DFT results

With HSEsol, we obtain for the (10-10) face of HfPo [P63/mmc, #194] (6.4 Å thick film) a calculated energy gap of 0.37 eV.